First-principles data

crystal & space group & system & functional & result \\
\hline
intermetallic Sr$_{2}$Au$_{3}$In$_{4}$(10-10) surface & #189 & - & r2SCAN & WF 3.26 eV \\
MgHfO3 & R3c & - & r²SCAN+rVV10 & volume per atom 11.3 A^3/atom \\
intermetallic MnPd$_{2}$Cu$_{5}$ & #55 & - & r2SCAN & volume per atom 12.8 A^3/atom \\
GaPd2Pr & Pnma & - & r2SCAN & width of the hyperbolic energy window 0.00 eV; C* value in CIELAB colour space 1; lightness L* 78; a* (redness/greenness) -1; b* 1; minimum principal-axis plasma energy ħω_p,min 2.76 eV \\
intermetallic Sc$_{4}$ZnAl$_{3}$ & #166 & - & r2SCAN & incompressibility 82 GPa \\
Sc$_{6}$C$_{2}$O$_{3}$ & #12 & - & r2SCAN & r2SCAN square-wire resistivity ρ (w = 8 nm, T = 300 K) 35.8 μΩ-cm \\
silver mercury oxide (AgHgO$_{2}$) & #14 & - & r²SCAN+rVV10 & volume per atom 14.7 A^3/atom \\
rubidium strontium niobium oxide (RbSrNb$_{2}$O$_{6}$) & #123 & (102)-oriented surface & r2SCAN & γ$_{surf}$ 1.16 J/m2 \\